DFT results

r2SCAN+rVV10 gives glassy Ta₀.₃₂Zr₀.₃₁Hf₀.₂₅Si₀.₁₂O₂.₁₆ (remark: a learned potential made the glass) a vibrational specific heat (harmonic, T = 100 K) of 0.142 kJ/(kg K), a vibrational specific heat (harmonic, T = 150 K) of 0.212 kJ/(kg K), a vibrational specific heat (harmonic, T = 200 K) of 0.268 kJ/(kg K), a vibrational specific heat (harmonic, T = 250 K) of 0.310 kJ/(kg K), a vibrational specific heat (harmonic, T = 300 K) of 0.341 kJ/(kg K) and a vibrational specific heat (harmonic, T = 400 K) of 0.384 kJ/(kg K).

r2SCAN+rVV10 predicts that glassy Ta₀.₆₄Mg₀.₃₆O₁.₉₆ (remark: a learned potential made the glass) has a vibrational specific heat (harmonic, T = 100 K) of 0.143 kJ/(kg K), a vibrational specific heat (harmonic, T = 150 K) of 0.217 kJ/(kg K), a vibrational specific heat (harmonic, T = 200 K) of 0.274 kJ/(kg K), a vibrational specific heat (harmonic, T = 250 K) of 0.317 kJ/(kg K), a vibrational specific heat (harmonic, T = 300 K) of 0.349 kJ/(kg K) and a vibrational specific heat (harmonic, T = 400 K) of 0.391 kJ/(kg K).